Ge3SiO8 in C2, neutral O vacancy (site 1 of 4), 24-atom cell by HSE06@PBE => calculated widest gap near the Fermi level 5.243 eV, calculated gap between filled and empty levels 5.243 eV